Simulation summary

bcc Sn (Im-3m), at 1.5 GPa; HSE03; density of electronic states g(E) within roughly 0.2 eV on either side of the Fermi level 0.519 states/eV per atom; average band velocity magnitude at EF 16.63 10⁵ m/s
CrHf2N4Nb (#12), constrained to the CrTi2NbN4 lattice; DFT (PBEsol); mean NN distance 2.065 Å; Hf-site bond length averaged over the 6 nearest neighbours 2.139 Å
O5Ti4 (#87), uniaxial strain ∥ [001]: +2%; GFN1-xTB (tight binding); average volume per atom 10.0 Å3/atom
Ba4O12Ru3Ti (#166), at 7.5 GPa; DFT (r2SCAN); average volume per atom 12.9 Å3/atom
Ba3FeO9Sn2 (#164); DFT (r2SCAN); average volume per atom 13.5 Å3/atom
Ag2SiO3 (P212121), +1.6% uniaxial strain along [010], other dimensions held; DFT (r2SCAN); directionally averaged hole effective mass (harmonic mean) 2.148 m₀; ΔE vs. the undeformed cell 0.875 meV/atom; tension-positive uniaxial stress 1.685 GPa
ordered InAs0.4Sb0.6 (#160); r2SCAN+D3(BJ); density of electronic states g(E) within roughly 0.2 eV on either side of the Fermi level 0.033 states/eV per atom
h-O3W (#191), +1.12% shear deformation between [1-100] and [0001]; PET-OMat-S (machine-learned potential); ΔE vs. the undeformed cell 0.364 meV/atom; tangential stress 0.658 GPa